First-principles data

Compound & Symmetry & Theory & Result \\
\hline
La4Sb2PSe & P2/m & r2SCAN+rVV10 & states at the Fermi level 0.29 per eV per atom \\
Ca$_2$CoPt$_3$Si$_4$ & P$\bar{4}$m2, no. 115 & DFT (r2SCAN) & electrons per atom (filled shells, Co 3d) 8.0; band centre from the Fermi level (filled shells, Co 3d) -1.93 eV; electrons per atom (filled shells, Pt 5d) 9.0; band centre from the Fermi level (filled shells, Pt 5d) -4.54 eV; electrons per atom (filled shells, Si 3p) 3.1; band centre from the Fermi level (filled shells, Si 3p) -3.93 eV \\
Rb$_2$AgLuF$_6$ & I4/m, no. 87 & r2SCAN shifted to the HSE06 gap & refractive index at long wavelengths 1.50; electronic permittivity 2.24; refractive index at 589 nm 1.51; birefringence at long wavelengths 0.003; birefringence at 589 nm 0.003; Abbe number 80 \\
BaAg$_2$GaGe & P4/nmm, no. 129 & DFT (r2SCAN) & mean Bader basin volume (Ba) 26.2 Å³; mean Bader basin volume (Ag) 22.9 Å³; mean Bader basin volume (Ga) 20.6 Å³; mean Bader basin volume (Ge) 23.3 Å³ \\
Tl3La2PuTe6 & C2/m & r2SCAN+rVV10 shifted to the HSE06 gap & calculated onset above band gap 0.17 eV; onset of direct absorption at 10 per μm 2.83 eV; direct absorption at 589 nm 2.8 per μm; efficiency of an ideal solar cell 0.5 μm thick by direct absorption 25.6 % \\
Ge$_3$Te$_2$Se & P3m1, no. 156 & r2SCAN+rVV10 & bulk modulus 39 GPa \\
CoSb2O4 & P42/m & r2SCAN+U & field gradient Vzz (Co) 9.81 ×10²¹ V/m²; field gradient's asymmetry (Co) 0.27; quadrupole coupling size (Co) 99.7 MHz; highest NQR line (Co) 21.2 MHz \\
In$_8$GaBi$_2$ & Immm, no. 71 & DFT (r2SCAN) & nearest neighbours (In–Ga) 2.97 Å; nearest neighbours (In–In) 3.05 Å; nearest neighbours (In–Bi) 3.21 Å \\
Sc$_2$Mg$_2$AgAu$_2$Zn & P$\bar{4}$m2, no. 115 & DFT (r2SCAN) & interband ε2 (0.5 eV) 93; interband ε2 (0.75 eV) 48; interband ε2 (1 eV) 34; interband ε2 (1.25 eV) 18; interband ε2 (1.5 eV) 11; interband ε2 (2 eV) 7.7 \\
GaTi$_4$N$_2$S & P$\bar{6}$m2, no. 187 & DFT (r2SCAN) & elastic constant (C11) 312 GPa; elastic constant (C12) 94.3 GPa; elastic constant (C13) 111 GPa; elastic constant (C33) 329 GPa; elastic constant (C44) 138 GPa \\
Sr$_5$Mg$_4$Ga$_4$ & I4/m, no. 87 & DFT (r2SCAN) & magnetisation 0.012 T; spin polarisation at Fermi level -25 % \\
ScTiRuIr & F-43m & DFT (r2SCAN) & mean Bader charge (Sc) 1.57 e; mean Bader charge (Ti) 1.51 e; mean Bader charge (Ru) -1.14 e; mean Bader charge (Ir) -1.95 e \\